amorphous InGaZnO$_{4}$ quenched at 3 K/ps, O atom (neighbours Ga at 1.83 Å (which has 4 O), Zn at 1.87 Å (3 O), In at 2.16 Å (4 O); 2.63 Å from the defect) at an O vacancy holding two H (charge +1; as H2; the missing O was bonded to 1 In, 1 Ga and 1 Zn; nearest metals In at 2.1 Å, Zn at 2.4 Å, Zn at 2.9 Å, Ga at 3.0 Å and Ga at 3.2 Å) / HSE06 on r²SCAN geometries (remark: not checked against measurements; a learned potential made the glass; it may ionize in a larger cell; this form is never the stable one in HSE06) / A$_{iso}$(¹⁷O) -107 MHz / ¹⁷O HFC tensor principal value of least magnitude -99.0 MHz / ¹⁷O hyperfine coupling A$_{yy}$ (intermediate-magnitude principal value) -99.0 MHz / largest-magnitude principal value of the ¹⁷O hyperfine tensor -123 MHz
reaction 3 Rh(C2H4)2Cp(g) + 4 SiH3CH3(g) → Rh3Si4(s) + 3 CpH(g) + 8 C2H4(g) + 13/2 H2(g) / RPBE//rev-vdW-DF2 (remark: this method missed its lab check, putting depositions too far uphill) / reaction energy without zero-point or thermal corrections -1.28 eV / thermodynamic driving force as ΔG of reaction at 200 °C, each gas at 1 bar -8.51 eV / thermodynamic driving force as ΔG of reaction at 300 °C, each gas at 1 bar -9.86 eV / thermodynamic driving force as ΔG of reaction at 400 °C, each gas at 1 bar -11.21 eV
GaN(0001), with three Cl for every four top Ga atoms, etch step *GaCl + HCl(g) → *GaCl-Cl + H (on 1 N) (HCl splitting its H-Cl bond), at a site where one N atom starts bonded to Ga at 1.93, Ga at 1.94, Ga at 1.95, Ga at 1.98 Å, 1.05 nm² cell / r²SCAN+rVV10 (remark: not checked against measurements; a higher saddle may lie on the way; a lower path may exist; the polar slab has an unscreened field; the saddle covers only a later part of the step; the saddle covers only part of the step) / activation energy of the reverse reaction 1.05 eV
WAs$_{2}$ [C2/m, monoclinic], crystal structure from r²SCAN, cell edges b, c, a in order of increasing length / HSE06 / ρλ (constant λ, from direction-averaged σ) 29.1 ×10⁻¹⁶ Ω m²
gas-phase reaction e + Co(CO)$_{2}$(NO)(OH$_{2}$) → CO⁺ + Co(CO)(NO)(OH$_{2}$) + 2e / r²SCAN-D4//ωB97X-D3(BJ) (remark: not checked against measurements) / 0 K thermochemical threshold energy 15.43 eV
amorphous HfO2 with 6.7 OH per nm², C atom (in C5HF6O2; bonded to O and 2 C; one of 2 alike) of reacted hexafluoroacetylacetone (enol) (split into C5HF6O2 (on Hf) and H (on O)), coverage 0.84 per nm² / r²SCAN ΔSCF on r²SCAN+rVV10 geometries (remark: not checked against measurements; one small patch, and a learned potential made the glass; other products may be lower) / initial-state part of the C 1s shift (relative to C bonded to O and 2 C in gaseous Hhfac, 1.23, 1.43 and 1.54 Å from its heavy neighbours) -1.03 eV
Mg/1H-WSe$_{2}$ free-standing monolayer with one Se2 double vacancy, both Se atoms of a column removed (one Mg atom), adsorbed state, 79-atom supercell of the sheet / r²SCAN+rVV10 / ε$_{HOMO}$ relative to E$_{vac}$ on the atom's side -4.46 eV / LUMO energy relative to the vacuum level on the atom's side -3.72 eV
TiN(100) (clean surface), MoOCl4 adsorbed on a full inhibitor layer of pyridine (bound by pyridine → C5H4N* + ½ H2; 4.5 per nm²), less one molecule per cell,, cell footprint 1.78 nm² / optB88-vdW//r²SCAN+rVV10 (remark: not checked against measurements) / energy of molecular adsorption, with negative values meaning bound -2.81 eV
an O vacancy with added Cl near the interface of amorphous Al2O3 on bixbyite In2O3(001), 1.2 Å into the amorphous Al2O3 from interface 1 / r2SCAN (remark: one site in one model; a lower structure may be missing; not checked against measurements) / binding energy with respect to free atomic chlorine (positive if bound) for E$_{F}$ at the valence band edge of bixbyite-type In$_{2}$O$_{3}$ 1.69 eV / energy released on binding a free Cl atom with the Fermi level in the middle of the band gap of bixbyite In$_{2}$O$_{3}$ 2.53 eV / binding energy with respect to free atomic chlorine for a Fermi level at the conduction-band edge of bixbyite-type In$_{2}$O$_{3}$ (positive means favourable) 3.36 eV
gaseous NbO2(OH)⁻, doublet, anion of: hydroxodioxoniobium / ωB97X-D3(BJ) / ZPE correction 0.492 eV / lowest harmonic frequency 143 1/cm / harmonic wavenumber of the highest-frequency mode 3937 1/cm
CH$_{3}$CHO(a) → CH$_{3}$CO(a) + H(a) on the W(110) facet / optB88-vdW//rev-vdW-DF2 (remark: the same calculation in rev-vdW-DF2 missed its lab check) / reaction barrier measured from the adsorbed reactant 0.26 eV / E$_{TS}$ relative to the gas-phase reactant -1.88 eV
the gas-phase reaction cyclo[C(CH2CH3)CH2CH2CH2CH] → cyclo[C(CH2CH3)CHCH2CHCH] + H2 / CCSD(T)//PBE0-D3(BJ) (remark: the same calculation in ωB97M-V missed its lab check on main-group barriers) / enthalpy barrier at 298 K for one step 248.0 kJ mol⁻¹
Y2Ni3Si5 [Ibam], r2SCAN structure, axes c < a < b / PBEsol / average Fermi velocity 5.21 ×10⁵ m/s
wurtzite AlN [P63mc], N on Al's site, charge -3, spin 1/2, about C1 symmetry, nucleus: N with 1 N at 1.34 Å and 2 Al at 1.81 Å, 1.34 Å from the atom with the most spin / HSE06 / ¹⁴N principal hyperfine coupling constant (smallest in magnitude) -8.06 MHz / ¹⁴N principal hyperfine coupling constant (middle by magnitude) -8.39 MHz / largest-magnitude principal component of the nitrogen-14 hyperfine interaction 54.8 MHz / core polarisation term of the ¹⁴N isotropic HFCC -20.4 MHz
alpha-quartz SiO2 [P3221], interstitial Si, net spin 0 μB at charge +4 and 1 μB at charge +3, in a metastable form at charge +3 / r2SCAN (remark: one charge is never the lowest (negative U); an unsure charge correction; such values missed their lab check) / reorganisation energy λ for q = +4, starting at the q = +3 equilibrium geometry 3.32 eV
Pca2_1 Hf$_{0.5}$Zr$_{0.5}$O$_{2}$ (011) slab in vacuum (5 cation layers), polarization along the c axis, alternating Hf/Zr layers, bare surfaces / r²SCAN+rVV10 (remark: not checked against measurements; it may have no barrier to the lower form; only metastable) / average bond length d$_{avg}$ of O coordinated to 2 metal atoms at the surface with negative polarization charge 2.00 angstrom / mean Bader charge on O atoms coordinated to 2 cations on the negatively poled surface -1.24 e / average bond length d$_{avg}$ of O coordinated to 3 metal atoms at the surface with negative polarization charge 2.12 angstrom / mean Bader charge on O atoms coordinated to 3 cations on the negatively poled surface -1.31 e
clean GaAs(001)-β2(2×4), reaction SiH4(g) → SiH3* + H* (dissociative adsorption; SiH3 goes to the As atom and H to the Ga atom) at a threefold atom at the trench's edge and the dimer atom that it bears (bare Ga and bare As), 2.55 nm² cell / rev-vdW-DF2//r²SCAN+rVV10 (remark: r2SCAN+rVV10 missed its lab check on barriers) / transition-state energy relative to the adsorbed state 1.12 eV / ΔE$_{TS}$ with reactants at infinite separation as reference 0.83 eV / activation energy of the reverse reaction 1.31 eV / overall energy barrier (largest rise from any state to a later one) 1.12 eV
aqueous cleavage of the Si-Si bond of SiF-Si under the dimer of a nine-atom cage cut from Si(100) and capped with H (a cluster model of silicon) by F⁻, extra explicit waters: 3, etchant: 1 M, mechanism: associative, path: alternative to the lowest found / LC-ωPBE-D3(BJ)/SMD//B3LYP-D4 (remark: this method missed its lab check; rough, as a constrained structure stands in for a saddle) / overall free-energy barrier ΔG‡ (25 °C, largest climb from the reactants or any earlier minimum) 88.3 kJ mol⁻¹
clean Mo(110), reaction Ru(EtCp)2 → C14H17Ru* + H* (by C-H scission; Ru(EtCp)2 = bis(ethylcyclopentadienyl)ruthenium) at a full inhibitor layer of acetylacetone (enol) (bound by Hacac → C5H7O2* + ½ H2; 3.3 per nm²), less one molecule per cell,, cell footprint 1.54 nm² / r²SCAN+rVV10 (remark: an unconfirmed saddle) / reacting C-H distance at the transition state 1.59 angstrom / reacting H-Mo distance at the transition state 1.97 angstrom / reacting C-Mo distance at the transition state 2.43 angstrom
Ti$_{5}$Si$_{3}$ [P6$_{3}$/mcm, hexagonal], V$_{\mathrm{Si}}$ / r2SCAN (remark: it's magnetic in only some functionals) / relaxation volume in a 192-site supercell -4.8 Å³ / minimum distance between the vacant lattice site and Ti 2.51 angstrom
gas-phase reaction GaCl$_{2}$(OCH$_{2}$CF$_{3}$)⁻ → GaCl$_{2}$⁻ + OCH$_{2}$CF$_{3}$ / ωB97M-V//ωB97X-D3(BJ) (remark: not checked against measurements) / 0 K dissociation energy 2.50 eV
c-Si, As$_{\mathrm{Si}}$, chemical potentials referenced to the elemental phases / HSE06 (remark: not checked against measurements) / formation energy with the Fermi level at midgap 0.10 eV / stable charge state q at midgap E$_{F}$ 1 e / ΔE$_{f}$(q = +1) with the Fermi energy at the VBM -0.48 eV
CuAl2 [I4/mcm], dissolved Ru, rich limits set by the pure elements or spontaneous vacancies, ignoring other compounds / PBEsol on r²SCAN geometries (remark: the same calculation in r2SCAN missed its lab check; this route is in doubt) / activation energy for Al-vacancy-mediated diffusion at equilibrium under Cu-rich conditions, referenced to the most stable site 2.89 eV / equilibrium E$_{a}$ for Al-vacancy-assisted diffusion from the ground-state site, Al-rich 3.93 eV
gaseous PbF3 / PBE0-D3(BJ) / d(Pb-F), centre to ligand 2.026 angstrom / partial charge on the central Pb from IAO population analysis 1.59 e / q(Pb) of the central atom from Bader analysis 1.85 e